Q: What does GGA-PBEsol give for a dilute Au solute in Nb5N6 (P63/mcm)?
A: The heat of solution of Au is 3.81 eV, the heat of solution of Au at saturation is 3.81 eV and the change of volume by one atom of Au is 8.1 Å³.